Simulation summary

Formula & Space group & System & Theory & Remark & Result \\
\hline
gaseous SiF(NMe2)3 & - & - & PBE0-D3(BJ) & - & dipole moment 1.85 D; HOMO energy -6.40 eV; theoretical HOMO-LUMO gap 6.12 eV; zero-point energy 661.3 kJ/mol; standard entropy at 298 K 517 J/(mol K); harmonic wavenumber of the strongest infrared band 2982 cm-1 \\
polar orthorhombic (Pca21) ZrO2 with In on 6.25% of the cation sites and compensating vacancies on 1.56% of the O sites & - & stress-free, one quasi-random Zr30In2O63 cell, uniform polarization reversal with the polar and spacer layers swapping roles & HSE06 on r²SCAN+rVV10 geometries & - & theoretical band gap (at the transition state) 5.12 eV \\
Co(0001), with a full layer of H in fcc hollows & - & reaction BuSH → SH* + C4H9* (BuSH = butanethiol), 0.84 nm² cell, gas at 10 Pa & transition-state theory on rev-vdW-DF2//r²SCAN+rVV10 & this method missed its lab check on sticking probabilities; the product can fall back, so it assumes a further step that takes 1 s; with estimated vibrations & log10 of the net rate per site in s⁻¹, ignoring competing reactions (150 °C) -27.5; log10 of the net rate per site in s⁻¹, ignoring competing reactions (250 °C) -24.9; log10 of the net rate per site in s⁻¹, ignoring competing reactions (350 °C) -23.2; log10 of the net rate per site in s⁻¹, ignoring competing reactions (450 °C) -21.8 \\
the reaction Ru(EtCp)2* + O* → Ru(cyclo[C(CH2CH3)CCHCHCH])(EtCp)* + OH* on Ru(10-15) & - & - & harmonic transition-state theory on r²SCAN+rVV10//rev-vdW-DF2 & the same calculation in rev-vdW-DF2 missed its lab check on barriers & log10 of the forward rate constant in s⁻¹ (200 °C, per site at unit coverages) -2.8; log10 of the forward rate constant in s⁻¹ (300 °C, per site at unit coverages) -0.2; log10 of the forward rate constant in s⁻¹ (400 °C, per site at unit coverages) 1.6; log10 of the backward rate constant in s⁻¹ (300 °C, per site at unit coverages) -16.4 \\
tin-doped tetragonal ZrO$_{2}$ (P42/nmc) with 6.25% of cation sites taken by Sn and 3.12% of O sites empty without charge compensation & - & zero external stress, random alloy modelled by one Zr$_{30}$Sn$_{2}$O$_{62}$ SQS & r²SCAN+rVV10 & this method missed its lab check & energy relative to the polar Pca21 phase 5.4 meV per formula unit \\
SiO$_{2}$(0001) (α-quartz, initially bare, Si-O-Si terminated) after O → 2 F substitution at 1.4 sites/nm² & - & surface area of 1.44 nm² per cell & RPBE//r²SCAN+rVV10 & - & shift of the vacuum level from the unmodified surface (against the potential deep in the slab) 0.14 eV \\
the aqueous cleavage of the Si-N bond of Si(OSiH3)(NH2)2-NHSiH3 (a cluster model of silicon oxynitride) by water (helped by H3PO4) & - & 3 further explicit waters, etchant at 1 mol/L, associative path & LC-ωPBE-D3(BJ)/SMD//B3LYP-D4 & this method missed its lab check; probably overstates the barrier, as another protonated group would leave first; ωB97M-V's Si-N barriers are far below those from measured etch rates & Gibbs energy barrier at 25 °C (largest rise from the reactants or any minimum reached first, even off the path) 100.1 kJ/mol; log10 of the Eyring rate per bond in s⁻¹ (25 °C, 1 mol/L of etchant) -4.8 \\
nitrogen incorporated in place of oxygen in an amorphous In-Zn-O network (In-to-Zn ratio of 1 to 1) & - & O site, originally CN = 3 with r(O–In) = 2.08, 2.12, 2.15 Å, E$_{C}$ − E$_{F}$ = 0, w.r.t. ½N$_{2}$ and ½O$_{2}$ & HSE06 (relaxed in HSE06) & a learned potential made the glass; not checked against measurements, and a related check on crystals missed; one site in one model; may include the glass's own relaxation; includes a lasting rearrangement of the glass & formation energy (charge +1) 5.89 eV \\
non-crystalline Ga$_{2}$O$_{3}$ & - & one H2 molecule, passing through a ring of 5 Ga and 5 O at one periodic cell's bottleneck, centred 1.68 Å from the nearest atom of the undisturbed structure, closest contact 1.93 Å between H of the gas and O of the glass & rev-vdW-DF2 on r²SCAN+rVV10 geometries & not checked against measurements; a learned potential made the glass; bonds of the glass change; for the intact gas, which may also react with the glass & barrier to permeation (highest point of the easiest path through the glass, relative to the free gas) 2.22 eV; barrier to diffusion (highest point of the easiest path through the glass, relative to the lowest site) 2.07 eV \\
freestanding Hf$_{0.5}$Zr$_{0.5}$O$_{2}$ membrane with (-111) faces and 2 cation layers, derived from the monoclinic P21/c polymorph & - & alternating planes of hafnium and zirconium, uptake of 4 H$_{2}$O per 44 Å² cell on each face & r²SCAN+rVV10 & the same calculation in HSE06 missed its lab check; some molecules are loosely bound and turn easily; sensitive to the arrangement of H; the k-mesh can miss a band edge & ionisation energy (from the bulk band edge, mean of both faces) 5.45 eV \\
amorphous oxide with a metal composition of In:Ga:Zn = 4:2:3 & - & Ga atom (bonded to 4 O; 3.12 Å from the defect) at interstitial H (charge -1; as a hydroxyl; nearest metals Zn at 2.6 Å, In at 2.6 Å, In at 2.7 Å, Ga at 2.8 Å and Ga at 3.1 Å) & HSE06 on r²SCAN geometries & such values missed their lab check; a learned potential made the glass; it may ionize in a larger cell; metals trap two of the electrons, and in HSE06 such forms are almost never as stable as charge +1; the sign means little, as η is near 1 & quadrupole coupling C_Q of ⁷¹Ga -8.6 MHz \\
a-InGaZnO$_{4}$ obtained at a quenching rate of 270 K ps⁻¹ & - & Ga atom (bonded to 4 O; 3.74 Å from the defect) at interstitial H (charge -1; as H on metal; nearest metals Zn at 1.6 Å, Zn at 1.8 Å, In at 2.7 Å, Zn at 3.2 Å and Zn at 3.6 Å) & HSE06 on r²SCAN geometries & such values missed their lab check; a learned potential made the glass; the structure isn't a minimum in HSE06; usually not the lowest form at this charge & quadrupole coupling C_Q of ⁷¹Ga 21.1 MHz \\
Hf$_{0.5}$Zr$_{0.5}$O$_{2}$:Ge (Pca2₁, Ge on 9.38% of cation sites) & - & fully relaxed (zero stress), one Zr$_{15}$Hf$_{14}$Ge$_{3}$O$_{64}$ SQS realization, single ferroelectric domain, Voigt axes 1 ∥ long lattice vector and 3 ∥ P counted from fluorite & HSE06 & not checked against measurements; the polar phase is strongly distorted & elastic constant C11 204 GPa; elastic constant C22 384 GPa; elastic constant C33 370 GPa; elastic constant C23 131 GPa; elastic constant C13 41 GPa; elastic constant C12 94 GPa \\
clean W(110) & - & reaction [C2H6N]* + HfCp(OMe)3 → OMe* + [C2H6N]Hf(C5H5)(OMe)2 (HfCp(OMe)3 = (cyclopentadienyl)trimethoxohafnium) at a full inhibitor layer of bis(dimethylamino)dimethylsilane (bound by SiMe2(NMe2)2 → SiC4H12N* + C2H6N*; 1.3 per nm²), 10 Pa gas pressure, 1.48 nm² cell & transition-state theory on optB88-vdW//r²SCAN+rVV10 & not checked against measurements; a structure isn't fully relaxed; from a constrained structure, not a true saddle; with estimated vibrations & log10 of the net rate per site in s⁻¹, ignoring competing reactions (150 °C) -17.9; log10 of the net rate per site in s⁻¹, ignoring competing reactions (250 °C) -15.9; log10 of the net rate per site in s⁻¹, ignoring competing reactions (350 °C) -14.5 \\
bare TiN(100) & - & Si atom (in C3H7Cl2Si; bonded to C and 2 Cl, and to Ti of the surface) of reacted Si(nPr)Cl3 (split into C3H7Cl2Si (on Ti) and Cl (on Ti)), coverage 0.86 per nm² & r²SCAN on r²SCAN+rVV10 geometries & other products may be lower & Bader charge of Si (ground state) 1.57 e; Bader charge of Si (with the core hole, counting its charge) 0.97 e; adsorbate's gain of Bader electrons with the core hole (which overstates the charge transfer) 0.76 \\
hexagonal SiC (silicon carbide) & P6$_{3}$mc & H_i at the 90° C-core Shockley partial in the basal plane, 4H polytype, Burgers vector 1/3⟨1-100⟩, line along ⟨11-20⟩, glide plane (0001), core structure: glide set, with the double-period reconstruction, one defect per 12.3 Å of line & r2SCAN & not checked against measurements & transition level above the bulk valence band (0/-1, at the core) 1.69 eV; transition level above the bulk valence band (+1/-1, in the bulk) 1.35 eV \\
H-covered diamond(001)-2×1 & - & neutral N atom on C's site, A = 1.01 nm² per surface cell & RPBE//r²SCAN+rVV10 & r2SCAN+rVV10 missed its lab check; a carrier lies partly on the slab's underside; includes a rearrangement of the surface & segregation energy from the ninth atomic layer to the second atomic layer (negative if favourable) -0.42 eV; segregation energy from the ninth atomic layer to the third atomic layer (between the dimer rows) (negative if favourable) -0.08 eV; segregation energy from the ninth atomic layer to the third atomic layer (under a dimer row) (negative if favourable) -0.75 eV; segregation energy from the ninth atomic layer to the fourth atomic layer (between the dimer rows) (negative if favourable) -0.21 eV \\
polycrystalline face-centred cubic Cu wire with a 0.5-nm nonconductive liner & - & 2:1 depth:width trench, 295 K, diffuse surface scattering, grain length = wire width & r²SCAN + a Boltzmann-Landauer line model & not checked against measurements; some of the line model's inputs missed their lab checks; the grain boundaries' resistance may not be converged; the grain boundaries' resistance may depend on the cell & resistance per length (8 nm wide trench) 1000 Ω/μm; resistance per length (10 nm wide trench) 507 Ω/μm; resistance per length (15 nm wide trench) 154 Ω/μm; resistance per length (20 nm wide trench) 68.1 Ω/μm; resistance per length (50 nm wide trench) 6.08 Ω/μm \\
Y$_{2}$O$_{3}$ (amorphous) & - & - & HSE06 on r²SCAN+rVV10 cells & a learned potential made the glass & theoretical gap with tail states 5.28 eV \\
amorphous In-Ga-O with In:Ga = 1:2 & - & Ga atom (bonded to 5 O; 3.46 Å from the defect) at interstitial H (charge -1; as H on metal; nearest metals Ga at 1.5 Å, In at 3.0 Å, In at 3.0 Å, Ga at 3.1 Å and Ga at 3.2 Å) & LAK on r²SCAN geometries & such values missed their lab check; a learned potential made the glass; usually not the lowest form at this charge & quadrupole coupling C_Q of ⁷¹Ga -23.2 MHz \\
tetragonal rutile tin dioxide & - & missing oxygen atom ($\mathrm{v_{O}}$), in the q = 0 charge state & r2SCAN & such values missed their lab check, which had only other elements & initial-state Sn 3d binding-energy shift from the perfect crystal (mean over 2 atoms 2.0 Å from the defect's centre, the lower in value of 2 sorts there) 0.16 eV; initial-state Sn 3d binding-energy shift from the perfect crystal (one atom 2.0 Å from the defect's centre, the higher in value of 2 sorts there) 0.33 eV \\
ion-pair production in the gas phase (e + SnF$_{3}$Br → SnF$_{2}$Br⁺ + F⁻ + e) & - & - & PBE0-D3(BJ)//ωB97X-D3(BJ) & not checked against measurements & thermochemical threshold energy at 0 K 10.47 eV \\
Zr & P63/mmc & Be on Zr's site at the I2 stacking fault on (0001) & RPBE on r²SCAN geometries & not checked against measurements & segregation energy (on the site nearest the fault plane, negative if bound) -0.097 eV; segregation energy (on the lowest site near the fault, negative if bound) -0.101 eV \\
Si(111) slab with H atoms on the remaining surface sites & - & band of the antisymmetric Ge-H stretch of GeH3 bonded to Si (2 modes per cell) at the reacting site after the step GeH4(g) → GeH3* + H* (at two neighbouring top atoms (bare Si and bare Si)), in-plane cell area of 1.2 nm² & r²SCAN+rVV10 & not checked against measurements; this method's intensities are noisy on Si and Ge, and weak ones by twofold or more; the product may have lower forms & infrared intensity (per cell, field normal to the surface) 1.2 km/mol \\